| Compound | Space group | System | Functional | Static frequency of the lowest Γ-point optical phonon at room temperature from SCPH with a machine-learned potential [cm^-1] |
|---|---|---|---|---|
| Ti3GaN | Cmcm, orthorhombic | temperature: 300 | PET-OMAD, anharmonic (SCPH), static frequency at 300 K, on a structure that the potential relaxed and DFT didn't | 127 |